Simulation summary

| Compound | System | Theory | Remark | Result |
|---|---|---|---|---|
| Ir(100) with adsorbed CH₃CHO | - | RPBE//rev-vdW-DF2 | the same calculation in rev-vdW-DF2 missed its lab check; some starts fell apart, so it may be short-lived | adsorption energy, with more negative values meaning stronger binding -0.26 eV; E_form (ref. CH₄(g), H₂O(g), H₂(g)) 2.45 eV |
| (CH₃)₃CNH₂ on CH₂CHCH₂/Rh(111) at a precoverage of 3.0 CH₂CHCH₂/nm² | 1.01 nm² surface supercell | RPBE//rev-vdW-DF2 | the same calculation in rev-vdW-DF2 missed its lab check on clean surfaces; the layer rearranges into a higher form than its reference, and a lower one may exist | adsorption energy, with more negative values meaning stronger binding 1.03 eV; weakening of adsorption relative to the clean surface (positive if weaker) 1.34 eV |